DFT results

With r²SCAN+rVV10, we obtain for Sb4As2Te3 (space group P-3m1) a formation energy per atom of -0.05 eV atom⁻¹.
With r²SCAN+rVV10, we obtain for the (0001) surface of NiTe2 (space group R-3m) (no spin) a specific surface energy of 0.26 J/m^2.
With r²SCAN+rVV10, we obtain for NiSnSb2S6 (space group #14) a formation energy per atom of -0.41 eV atom⁻¹.
With r²SCAN, we obtain for Mg4HfN4 (space group Pbcn) (no spin) a mass per unit volume of 4.88 g cm⁻³ and an E_coh per atom of 4.60 eV atom⁻¹.
Calculations on AgHf2O3(BO3) (space group #11) with r²SCAN yield a magnetic moment of 0.00 μ_B/atom.
Calculations on CuGaAl2O5 (space group #47) with r²SCAN yield a theoretical minimum vertical gap between the valence and conduction bands of 2.43 eV.
With r²SCAN, we obtain for Sr2ZnSiS5 (space group #14) a mean atomic volume of 24.1 Å3/atom.
Calculations on Mo3ReO12 (space group #7) with r²SCAN+U yield a formation energy per atom of -1.88 eV atom⁻¹.
With r²SCAN, we obtain for HfNbCu2 (space group P4mm) a formation energy per atom of -0.09 eV atom⁻¹.
Calculations on the nickel polonide(102) surface (space group #129) (without spin polarization) with r²SCAN+rVV10 yield a work function of 4.37 eV.
Calculations on NaYFe2C4 (space group #38) with r²SCAN yield a magnetic moment of 0.52 μ_B/atom.
Calculations on Ti2Nb3Fe10Sn5 (space group #139) with PBEsol+DMFT at 600 K with a fixed double counting, paramagnetic yield a paramagnetic DMFT band gap of 0.0 eV, a DMFT mass enhancement of 2.30, a Sommerfeld coefficient γ per formula unit from DMFT of 132.8 mJ/(mol K²), a largest equal-time local moment ⟨m_z²⟩^(1/2) from dynamical mean-field theory (DMFT) of 1.87 μ_B and a largest long-lived local moment along one axis in paramagnetic DMFT of 0.80 μ_B.
With r²SCAN+U, we obtain for TiTcO4 (space group P21212) an energy of the lowest non-altermagnetic order relative to the lowest altermagnetic order of -5.0 meV per magnetic atom.
With r²SCAN+rVV10, we obtain for AlHTe (space group C2) a formation energy per atom of -0.31 eV atom⁻¹.
Calculations on NiCO3·5H2O (space group P1) with r²SCAN+rVV10 (remark: the magnetic order is undecided) yield a magnetic moment of 0.10 μ_B/atom.
Calculations on Na4YTi3Se8 (space group #166) with r²SCAN yield a mass per unit volume of 4.38 g cm⁻³, an E_hull (compound itself excluded from the hull) of 28 meV per atom and an E_coh per atom of 4.19 eV atom⁻¹.
With r²SCAN, we obtain for LiMnSi2B12 (space group Pnma) a mean atomic volume of 8.8 Å3/atom.
With r²SCAN, we obtain for the Zr3N(2-1-12) surface (space group #162) a work function of 3.07 eV.
With r²SCAN, we obtain for Sc4Si3 (space group #162) a formation energy per atom of -0.73 eV atom⁻¹.
With r²SCAN, we obtain for Mn3InAl5 (space group #38) a mass per unit volume of 4.84 g cm⁻³, an E_hull (compound itself excluded from the hull) of 56 meV per atom, an E_coh per atom of 3.53 eV atom⁻¹ and an electronic DOS g(EF) of 0.37 per eV per atom.
With PBEsol, we obtain for Ti2Co2NiCuIn2 (space group P4/nmm) (remark: the magnetic order is undecided) a largest local moment of 0.87 μ_B, a μ_0M_s of 0.19 T, a magnitude of the spin polarization at the Fermi level of 26 % and an energetic preference for ferromagnetism over the lowest-lying alternative ordering of 1 meV per magnetic atom.
With r²SCAN+rVV10, we obtain for Cd3SnP2S2 (space group #115) a mass per unit volume of 4.81 g cm⁻³, an E_hull (compound itself excluded from the hull) of 16 meV per atom and an E_coh per atom of 3.05 eV atom⁻¹.
With r²SCAN+rVV10, we obtain for Ni2Sb2Te5 (space group #156) a mean atomic volume of 25.4 Å3/atom.
With r²SCAN, we obtain for Cu3ZrO4 (space group #221) (remark: the magnetic order is undecided) a largest local moment of 0.24 μ_B, a μ_0M_s of 0.14 T, a magnitude of the spin polarization at the Fermi level of 90 % and an energetic preference for ferromagnetism over the lowest-lying alternative ordering of 3 meV per magnetic atom.